First-principles data

Pca2₁ ZrO$_2$ with In on 6.25% and Nb on 6.25% of the cation sites, stress-free, one quasi-random Zr28In2Nb2O64 cell, single domain, axis 1 the long one and 3 along the polarization as counted from fluorite by PBEsol (remark: not checked against measurements) → C44 79 GPa, C55 79 GPa, C66 114 GPa
Pca2_1 HfO$_2$:Al with 6.25% Al on the cation sublattice and 1.56% compensating plus 3.12% uncompensated V_O on the O sublattice, stress-free, one quasi-random Hf30Al2O61 cell, single domain, axis 1 the long one and 3 along the polarization as counted from fluorite by LDA (remark: not checked against measurements) → C44 83 GPa, C55 81 GPa, C66 121 GPa